Calculated properties

With DFT-PBEsol, we obtain for tetragonal AgTeCl5F (I4mm) (remark: doubtful: the cell and its end members may not have kept one structure) an energy of mixing ΔE_mix (reference states: AgTeF6 and AgTeCl6, both in space group Fm-3m) of 7.285 meV/atom.